First-principles data

At the PBEsol (partly with r2SCAN force constants) + T-matrix level, La replacing C in 4H-SiC (4H polytype, hexagonal (h) C site, charge -1, La relaxed off the site) (remark: not checked against measurements; the defect's scattering is probably a little low; a charged defect's resonance can depend on the cell's size; from a small supercell, whose images affect the defect strongly) shows a lowest resonant phonon-scattering frequency (sharp or broad, from the scattering phase shifts) of 3.1 THz.

According to HSE06 on r2SCAN+rVV10 geometries, non-polar orthorhombic Hf0.5Zr0.5O2 (space group Pbcn) co-doped with 6.25 cat.% Zn and 6.25 cat.% W (stress-free, one quasi-random Hf14Zr14Zn2W2O64 cell) (remark: not checked against measurements) has an energy relative to the polar Pca21 phase of -5.7 meV per formula unit.

According to HSE06 (relaxed in HSE06) + transition-state theory with r2SCAN prefactors, interstitial H in amorphous InGaZnO4 of low density (5.53 g/cm³) (mean over sites) (remark: a learned potential made the glass; not checked against measurements; only 11 of 32 sites gave a value; in r2SCAN it would probably ionise first at some sites; a larger cell would probably lower r2SCAN's barrier at some sites) has a log10 of the lowest-barrier hop's rate per second (charge -1, from H on metal to a hydroxyl, at 100 °C) of -0.4.

At the DFT-HSE06 level, an N dangling bond (backed by two Si) with Se in place of the N near the interface of SiO2 on Si3N4 (4.4 Å into the amorphous Si3N4 from interface 1) (remark: one site in one model; this method missed its lab check) shows an isotropic Se-77 hyperfine coupling of the atom with the most spin (charge state +1) of 80.6 MHz.

At the DD-PBE0 on HSE06 geometries level, Ga replacing Al next to N replacing O in alpha-Al2O3 (charge +2, spin 1/2, about C1 symmetry, nucleus: Al with 6 O at 1.84 to 2.04 Å, 2.88 Å from the atom with the most spin) (remark: the isotropic part lacks core polarization) shows an isotropic ²⁷Al hyperfine coupling a of 13.8 MHz and an axial ²⁷Al hyperfine coupling b (A∥ = a + 2b) of 2.12 MHz.

At the LAK on r2SCAN geometries level, a Zn atom (bonded to 4 O; 3.25 Å from the defect) at an O vacancy holding one H (charge -1; as H on metal; the missing O was bonded to 1 In and 3 Zn; nearest metals In at 1.5 Å, Zn at 1.8 Å, Zn at 1.9 Å, Zn at 2.2 Å and In at 3.3 Å) in non-crystalline In-Zn oxide of metal composition In:Zn = 1:3 (remark: such values missed their lab check; a learned potential made the glass; it may ionize in a larger cell; metals trap two of the electrons, and in HSE06 such forms are almost never as stable as charge +1; the sign means little, as η is near 1) shows a quadrupole coupling C_Q of ⁶⁷Zn of -22.0 MHz.

At the RPBE//rev-vdW-DF2 level, the reaction Rh(cod)(Cp)* → Rh(cod)* + (Cp)* on Rh(111) precovered with 1.3 (Cp) per nm² (1.57 nm² cell, cod: 1,5-cyclooctadiene) (remark: the path may rise further; only an estimate, as no saddle converged; the reactant is unbound in this method, so this means little) shows an activation barrier from the adsorbed reactant of 0.50 eV.

At the r2SCAN+rVV10 level, an O atom (in C6H18N3O3Zr; bonded to 2 O; accepting an H bond from O) of the adsorbed product of the step O-Zr(NMe2)3* + O3 → O-Zr(NMe2)2(NMeCH2-OOOH)* (earlier: Zr(NMe2)4 binds at O-H and loses NMe2 as HNMe2) on α-cristobalite SiO2(101) with 4.9 single silanols per nm² (coverage 0.61 per nm²) (remark: the product may have lower forms) shows a shortest bond length O-O of 1.40 Å, a longest bond length O-O of 1.47 Å, a hydrogen-bond length from H to its acceptor (accepted from O) of 1.93 Å and a height above the adsorbate-free surface's top heavy atom of 2.0 Å.

According to r2SCAN-D4/SMD//B3LYP-D4 with no outer waters, the aqueous conversion of [Cr(NH3)(H2O)5]²⁺ (octahedral, quintet) to [Cr(NH3)(H2O)3]²⁺ (square planar, quintet) (balanced by liquid water) (remark: not checked against measurements) has a standard Gibbs energy change at 25 °C of 11.8 kJ/mol.

According to PBEsol on r2SCAN+rVV10 geometries, a short-circuited W(111)/Hf0.5Zr0.5O2(001)/W(111) capacitor with a polar Pca2_1 film (8 cation planes thick, ordered alloy, bcc W strained to fit the film, abrupt single-domain model, polarization counted from cubic fluorite) (remark: the same calculation in HSE06 missed its lab check; the electrode is strained by up to 6.7%) has an electron barrier (interface that the polarization points toward) of 2.09 eV and a hole barrier (interface that the polarization points toward) of 1.97 eV.

According to r2SCAN+rVV10, the (001) surface of anatase TiO2, initially clean, following adsorption of 3.1 HCl nm⁻² (1.28 nm² cell) (remark: a rebuilt layer, which a real surface needn't reach; the starting surface has a lower form) has a mean Bader charge (added Cl bonded to 1 Ti) of -0.60 e and a mean Cl-Ti bond length (added Cl bonded to 1 Ti) of 2.303 Å.

According to r2SCAN+rVV10, a surface Zr atom (bonded to 6 O; 1.8 Å below the adsorbate-free surface's top heavy atom) beside intact adsorbed GaEt3 on OH-terminated m-ZrO2(-111) (4.5 bridging OH nm⁻²) (coverage 0.75 per nm²) (remark: a bond of the surface opens) has a shortest bond length Zr-O of 2.08 Å and a longest bond length Zr-O of 2.18 Å.